Simulation summary

Task: estimate the BEEF-vdW result for NbRu3O8 (space group C2/m) (at 10 GPa).
Answer: computed band gap 0.0 eV

Q: What does hybrid DFT (HSE06) give for Au3Li2Gd (space group P4/mmm)?
A: The computed band gap is 0.0 eV.

Task: estimate the PBE0 result for KHBr2 (space group I4/mcm) (+4.5% shear strain between [001] and [100]).
Answer: computed band gap 6.2 eV

Task: estimate the B3PW91 result for BiPbRb (space group P63mc) (lattice parameters set to RbSnBi values).
Answer: computed band gap 0.7 eV

Q: What does DFT (LDA) give for Ag2RbPS4 (space group I-42m)?
A: The computed band gap is 1.0 eV.

Q: What does HSE06+D3(BJ) give for Bi7SbSe12 (space group Pm)?
A: The computed band gap is 1.5 eV.

Q: What does DFT-PBEsol give for AgCsBr2F (space group I4/mmm)?
A: The computed band gap is 0.0 eV.

Q: What does DFT (r2SCAN) give for NiCoFeMn (space group R3m) (biaxially strained by +1.5% in the (0001) plane)?
A: The computed band gap is 0.0 eV.